Calculated properties

- Ba2OICl in Ima2: r2SCAN+rVV10 enthalpy of formation -2.72 eV atom⁻¹
- MnCrO<sub>2</sub>(OH)<sub>2</sub> in No. 43: r2SCAN+U V/N 8.1 Å3/atom
- LaHg<sub>2</sub> in No. 191, spin-unpolarized: r2SCAN shear modulus of elasticity 23 GPa, E-modulus 60 GPa
- ScZrAs2 in R-3m: r2SCAN crystal density 5.84 g/cc, energy relative to competing phases 14 meV per atom, cohesive energy (E<sub>coh</sub>) 5.32 eV atom⁻¹, Fermi-level density of states 0.43 per eV per atom
- Ta<sub>2</sub>AsTe<sub>2</sub> in No. 160: r2SCAN V/N 24.0 Å3/atom
- LuCr<sub>3</sub>Se<sub>6</sub> in No. 12: r2SCAN+rVV10 maximum local moment m<sub>max</sub> 2.92 μ_B, spontaneous magnetization 0.00 T, E(lowest non-FM order) − E(FM) -1 meV per magnetic atom
- Sr<sub>2</sub>CuTaO<sub>6</sub> in No. 12: HSE06 crystal density 7.06 g/cc
- Ba<sub>4</sub>In<sub>2</sub>Ti<sub>2</sub>O<sub>11</sub> in No. 38: HSE06 calculated minimum direct band gap 3.40 eV, crystal density 6.03 g/cc, energy relative to competing phases 56 meV per atom